With HSE06, we obtain for neutral Zn on the Hg site in rhombohedral HgZn3S3Se (R3m) (supercell of 32 atoms) an average nearest-neighbor outward relaxation at the defect site of -0.147 Å and a max. displacement of host atoms of 0.197 Å.